[rev-vdW-DF2] reaction Ru(EtCp)(dmpd)* → Ru(EtCp)* + dmpd* on Ru(0001) precovered with 1.3 dmpd per nm², 1.59 nm² cell, dmpd: 2,4-dimethylpentadienyl (remark: this method missed its lab check on clean surfaces' barriers; only an estimate, as no saddle converged; it binds differently on the clean surface; the clean surface's value is doubtful): ΔETS relative to the clean surface (gas-phase reference for both) = 0.64 eV
[optB88-vdW//rev-vdW-DF2] the reaction Mo(C6H6)2* + O* → Mo(cyclo[CCHCHCHCHCH])(C6H6)* + OH* on Mo(110) precovered with 9.1 O per nm², 1.75 nm² cell (remark: the same calculation in rev-vdW-DF2 missed its lab check on clean surfaces' barriers; the barrier may be far too high, as the path may not begin at the reactant's lowest pose; the clean surface's cell may differ in width): ΔETS relative to the clean surface (gas-phase reference for both) = 1.03 eV